First-principles data

DFT (PBEsol) gives a neutral V_Hf center in trigonal MoZr3Hf2N6 (P31m) (supercell size: 36 atoms) a density of states within about 0.4 eV of the Fermi level of 0.387 states/eV per atom.

DFT (PBEsol) gives Ag substituting for Ta (3-fold site) in TaN (P-62m) (1 in 18) a density of states within about 0.4 eV of the Fermi level of 0.201 states/eV per atom.